Compound, Symmetry, Functional, Remark, Result
C₈H₉BrOS, P-1, r2SCAN+rVV10, -, mean Bader charge (C) 0.08 e; mean Bader charge (H) 0.07 e; mean Bader charge (O) -1.05 e; mean Bader charge (S) -0.05 e; mean Bader charge (Br) -0.18 e
TaCuGa, Amm2, r2SCAN meta-GGA, -, width of hyperbolic range 0.00 eV; mean interband ε2 from 800 to 2500 nm 46
LiCuNp2O2Te2, P-4m2, r2SCAN meta-GGA, -, formation energy -2.1 eV per atom
C₁₁H₁₁CaNO₇, P-1, r2SCAN+rVV10, -, shear modulus 9.4 GPa; Young's modulus 24.4 GPa; Poisson ratio 0.30; density 1.71 g/cm³; hydrostatic bulk modulus 16.2 GPa; universal anisotropy index 4.5
CaFe₅As₃, P2₁/m, r2SCAN meta-GGA, -, states at the Fermi level per eV per atom of its element (Ca 3d) 0.14; states at the Fermi level per eV per atom of its element (Fe 3d) 0.53; states at the Fermi level per eV per atom of its element (As 4s) 0.013; states at the Fermi level per eV per atom of its element (As 4p) 0.17
Pd₆GaAs, P4/mmm, r2SCAN meta-GGA, -, resistivity times mean free path along worst axis 39.1 ×10⁻¹⁶ Ω m²
C₁₉H₁₄Cl₂N₂O, P-1, r2SCAN+rVV10, -, volume 10 Å³ per atom
VW2Al, Ama2, r2SCAN meta-GGA, -, formation energy -0.2 eV per atom
V3NiIr2Ga2Al, Amm2, r2SCAN meta-GGA, -, quadrupole coupling size (Ga) 24.9 MHz; highest NQR line (Ga) 12.7 MHz; field gradient Vzz (Al) 1.64 ×10²¹ V/m²; field gradient's asymmetry (Al) 0.49; quadrupole coupling size (Al) 5.81 MHz; highest NQR line (Al) 1.67 MHz
cesium zinc orthophosphate, Pnma, r2SCAN meta-GGA, -, hole mass (along b) 1.9 m_e; hole mass (along c) 14 m_e; hole mass (along a) 21 m_e
Ga6Ge5, R-3c, r2SCAN meta-GGA, -, absorption of a small sphere in water (400 to 700 nm) 6.6 μm²/μm³; absorption of a small sphere in water (700 to 1350 nm) 1.4 μm²/μm³
Sc₃Ni₇Al₂, R-3m, r2SCAN meta-GGA, -, permittivity at 633 nm (ε1) -8.0; permittivity at 633 nm (ε2) 16
CrRh₂, Cmcm, r2SCAN meta-GGA, -, states at the Fermi level 0.88 per eV per atom
RbHgFe₂Br₈, P-1, HSE06 hybrid DFT, -, calculated band gap 1.9 eV
CrVWO₆, P-31c, r2SCAN+U, -, volume 10 Å³ per atom
NaLaMgH₆, P3, r2SCAN + spin-orbit coupling, -, valence spin splitting 14 meV; conduction spin splitting 7 meV
C₂₁H₁₂Cl₂N₂O₃, P-1, r2SCAN+rVV10, -, mean Bader basin volume (C) 9.6 Å³; mean Bader basin volume (H) 5.8 Å³; mean Bader basin volume (O) 17.5 Å³; mean Bader basin volume (N) 12.3 Å³; mean Bader basin volume (Cl) 30.8 Å³
Au₃Sn₄, C2/m, r2SCAN meta-GGA, -, mean Bader basin volume (Au) 24.6 Å³; mean Bader basin volume (Sn) 23.5 Å³
Ta₃CrAl₂C₂, P3m1, r2SCAN + spin-orbit coupling, -, magnetic anisotropy constant -0.67 MJ/m³; magnetic anisotropy energy -0.47 meV per magnetic atom; spin magnetisation 0.24 T
Mo₃MnB₄, Pmm2, r2SCAN meta-GGA, -, site moments (Mn) 2.64 μB
Sr₂AuSn₃, Fmmm, r2SCAN meta-GGA, -, mean Bader charge (Sr) 1.43 e; mean Bader charge (Au) -1.12 e; mean Bader charge (Sn) -0.58 e
K₂AcPuS₄, P2/m, r2SCAN+rVV10, -, net magnetic moment 0.6 μB per atom
Co₃Ga, I4/mmm, r2SCAN meta-GGA, -, states at the Fermi level per eV per atom of its element (Co 3d) 0.61; states at the Fermi level per eV per atom of its element (Ga 4s) 0.047; states at the Fermi level per eV per atom of its element (Ga 4p) 0.25
Li6CdIn, Amm2, r2SCAN meta-GGA, -, interband ε2 (0.5 eV) 73; interband ε2 (0.75 eV) 40; interband ε2 (1 eV) 44; interband ε2 (1.25 eV) 26; interband ε2 (1.5 eV) 14; interband ε2 (2 eV) 12
Dy₂Rh₃Si₅, C2/c, r2SCAN meta-GGA, "metallic, and in good metals electrons carry most of the heat", bulk over shear modulus 2.15; longitudinal sound speed 5.71 km/s; transverse sound speed 3.06 km/s; mean sound speed 3.42 km/s; Debye temperature 402 K; minimum lattice thermal conductivity 1.0 W/(m K)
V₃Cu₂N, P4₁32, r2SCAN meta-GGA, -, volume 11 Å³ per atom
ScZr₂Ru₄Ga, R-3m, r2SCAN meta-GGA, -, interband ε2 (0.5 eV) 66; interband ε2 (0.75 eV) 52; interband ε2 (1 eV) 34; interband ε2 (1.25 eV) 25; interband ε2 (1.5 eV) 15; interband ε2 (2 eV) 14
La2RhAgZn, P21/m, r2SCAN meta-GGA, -, plasma frequency 2.73 eV; rms Fermi velocity 3.54 ×10⁵ m/s; resistivity times mean free path 24.8 ×10⁻¹⁶ Ω m²; lowest plasma frequency 2.14 eV; highest plasma frequency 3.15 eV; resistivity times mean free path along best axis 19.8 ×10⁻¹⁶ Ω m²
Sc₃Ag₂Al₄, C2/m, r2SCAN meta-GGA, -, unscreened plasma energy of free electrons 3.63 eV; least unscreened plasma energy over polarisations 3.14 eV; lowest plasmon 13.34 eV; plasmonic quality −ε1/ε2 at 633 nm 0.20; sunlight absorbed by an opaque piece 43 %; daylight through a 10 nm film 35 %
CuAl₅Se₈, F-43m, r2SCAN meta-GGA, -, mean electron effective mass 0.19 electron masses
Hf₅C₄N, Immm, r2SCAN meta-GGA, -, plasma frequency 4.49 eV; rms Fermi velocity 8.26 ×10⁵ m/s; resistivity times mean free path 20.8 ×10⁻¹⁶ Ω m²; lowest plasma frequency 3.90 eV; highest plasma frequency 5.05 eV; resistivity times mean free path along best axis 17.2 ×10⁻¹⁶ Ω m²
ZrTi₁₂Sn₃, Pmmm, r2SCAN meta-GGA, -, largest spin moment within a sphere 0.83 μB